ZnGeSb in P3̄m1, No. 164 by DFT (PBEsol) → density of states within about 0.2 eV of the Fermi level 0.222 states/eV per atom, Drude plasma energy (mean over directions) 3.029 eV, Drude plasma energy (in the basal plane) 3.338 eV, Drude plasma energy (along c) 2.288 eV, resistivity times mean free path, ρλ (mean over directions) 35.70 10⁻¹⁶ Ω m², resistivity times mean free path, ρλ (in the basal plane) 28.94 10⁻¹⁶ Ω m²
BeCdSe₂ in Cm, No. 8, biaxially strained by -1.5% in the (010) plane by PBE0 → calculated band gap 3.32 eV
BaNiBiO6 in P312 by r2SCAN+rVV10 → volume 15.1 Å³/atom
NaLaTiO₄ in P4/nmm, No. 129 by hybrid DFT (HSE06) → calculated smallest direct gap 4.372 eV
Ta4GaInC2 in P-6m2 by DFT (PBEsol) → phonon-limited resistivity at 300 K 20.9 μΩ cm
chalcopyrite ZnSnP2 in I-42d by hybrid DFT (HSE06) → calculated band gap 1.71 eV; vs lab value: band gap 1.66 eV
ZrPt₂SSe₅ in P3m1, No. 156 by rVV10 → volume 22.7 Å³/atom
NbRuMo4 in P3m1 by PET-MAD-S 1.6 (machine-learned potential) → bulk modulus 176 GPa
Sc3In2Al2N7 in R-3m by M08-SO → calculated smallest direct gap 5.147 eV
InAl₃N₃As in R3m, No. 160 by vdW-DF2 → density of states within about 0.2 eV of the Fermi level 0.117 states/eV per atom
AgCd₂AlTe₄ in I4̄2m, No. 121 by DD-RSH-CAM → calculated smallest direct gap 1.976 eV
SrCaAu2P2 in P-3m1 by DFT (PBEsol) (remark: without LO-TO splitting) → top optical phonon 246 cm-1
ordered Sc₀.₅Al₀.₅N in P4/mmm, No. 123 by MGGAC → calculated band gap 1.42 eV
MgLaScIn in Imm2, No. 44 by r2SCAN+SOC → density of states within about 0.4 eV of the Fermi level 0.715 states/eV per atom
Be₂CdZnTe₄ in I4̄, No. 82 by r2SCAN+D4 → mean electron mass 0.35 m_e
2H-tungsten disulfide, uniaxial [11̄00] strain of -4.5% by GFN1-xTB (tight binding) (remark: doubtful: it relaxed to a cell whose proportions differ from the given one's by over 8%) → energy relative to the unstrained cell 23.61 meV/atom, uniaxial stress, positive in tension -10.24 GPa
Ti3CuB4 in Pmmm by DFT (PBEsol) → energy of formation -0.87 eV/atom
Sn₃Pb in Pm3̄m, No. 221 by DFT (PBEsol) → bulk modulus 54 GPa
KInSe in Cmcm, No. 63 by DFT (r2SCAN) (remark: doubtful: the gap is so narrow that the bands may be inverted) → mean electron mass 0.11 m_e
CaMgZn in I4mm, No. 107 by DFT (LDA) → density of states within about 0.2 eV of the Fermi level 0.517 states/eV per atom, mean Fermi velocity 6.027 10⁵ m/s
TiS in P-6m2 by GFN1-xTB (tight binding) → lowest optical phonon at the zone centre (negative if imaginary) 242.8 cm⁻¹
CrMoNi8 in P4/m by DFT (PBEsol) → bulk modulus 252 GPa
La₂Co₂NiPtAs₄ in C222, No. 21 by TM → net moment 0.27 μB/atom
Lu₅Co₄Cu in P4/mmm, No. 123 by hybrid DFT (HSE06) (remark: doubtful) → volume 19.4 Å³/atom
In₂AlSb₃ in Cm, No. 8 by DFT (PBEsol) → highest zone-centre vibration of the computed cell 297.2 cm⁻¹
ScAuC₂ in Amm2, No. 38 by hybrid DFT (HSE06) → calculated band gap 0.00 eV
silver perrhenate in I4̄, No. 82 by MACE-MPA-0 (machine-learned potential) → energy of formation -1.43 eV/atom; vs lab value: AgReO4 (I41/a): formation enthalpy -176 kcal/mol, or -1.27 eV/atom (298 K)
Mg₂Y₂CuAu₃ in I4mm, No. 107 by TM → volume 19.5 Å³/atom
ruthenium, uniaxial [0001] strain of +3% by DFT (r2SCAN) (remark: doubtful) → energy relative to the unstrained cell 21.41 meV/atom
AuCuSi in F4̄3m, No. 216 by DFT (r2SCAN) → density of states within about 0.2 eV of the Fermi level 0.346 states/eV per atom, mean Fermi velocity 11.61 10⁵ m/s, Drude plasma energy (mean over directions) 8.894 eV, resistivity times mean free path, ρλ (mean over directions) 7.339 10⁻¹⁶ Ω m²
chalcopyrite zinc tin nitride, uniaxial [001] strain of +2% by B1WC → calculated band gap 1.01 eV
ordered YTe₀.₇₅Se₁.₂₅ in Fmm2, No. 42 by PET-MAD-S 1.6 (machine-learned potential) (remark: doubtful: the cell and its end members may not have kept one structure) → energy of mixing from YTe2 and YSe2 in the P4/nmm structure 29.67 meV/atom